1. Cu3La2Pd (space group Pmm2, orthorhombic): DFT-PBEsol compression modulus 81 GPa
2. Si2MoWO10 (space group P-1): B1WC calculated band gap 3.39 eV